Computed values

Crystal & Space group & Theory & Result \\
\hline
Sr$_3$RaCl$_8$ & I4/mmm & r2SCAN+rVV10 & ab-plane hole mass 1.4 m_e; m*$_h$,∥c 1.3 m_e \\
Sn$_3$Te$_2$I$_2$ & C2/m & r2SCAN+rVV10 & hole effective mass along [010] 0.075 m_e; m$_h$ at 3° to [100] 0.30 m_e; hole effective mass at 3 degrees from the direction perpendicular to the ab plane 2.5 m_e \\
palmierite-type Nb$_2$Ba$_3$O$_8$ & - & r2SCAN & ab-plane hole mass 3.4 m_e; m*$_h$,∥c 2.9 m_e \\
CsCaTmBr6 & P312 & r2SCAN+rVV10 & ab-plane hole mass 4.3 m_e; m*$_h$,∥c 12 m_e \\
C$_{18}$H$_6$F$_{10}$ & P$\bar{1}$ & r2SCAN+rVV10 & m$_h$* at 10° from [1$\bar{1}$0] 0.49 m_e; hole eff. mass (9° from c) 5.5 m_e \\
LiHCl$_2$ & Cm & r2SCAN+rVV10 & hole effective mass at 14 degrees from the direction perpendicular to the ab plane 0.67 m_e; m$_h$ at 14° to [100] 3.5 m_e; hole effective mass along [010] 10 m_e \\
LaF$_3$ & Pmmn & r2SCAN & m*$_h$,∥c 2.1 m_e; hole effective mass along [010] 5.6 m_e; m$_h$* (∥ a) 7.7 m_e \\
BiIrBr6 & C2 & r2SCAN+rVV10 & m$_h$* at 8° from [101] 1.9 m_e; m$_h$* at 6° from [10$\bar{1}$] 2.3 m_e; hole effective mass along [010] 3.8 m_e \\
PuHgRbSe$_3$ & Cmcm & r2SCAN+rVV10 & m*$_h$,∥c 0.51 m_e; m$_h$* (∥ a) 1.8 m_e; hole effective mass along [010] 4.8 m_e \\
Mo$_6$Fe$_6$LaSr$_{11}$O$_{36}$ & P1 & r2SCAN+U & m$_h$* (∥ a) 0.76 m_e \\
CsSrP & P4/nmm & r2SCAN+rVV10 & ab-plane hole mass 2.1 m_e; m*$_h$,∥c 0.60 m_e \\
V$_3$SI$_3$Br$_4$ & Cm & r2SCAN+U+rVV10 & hole effective mass along [010] 1.4 m_e; m$_h$ at 2° to [100] 2.1 m_e; hole effective mass at 2 degrees from the direction perpendicular to the ab plane 14 m_e \\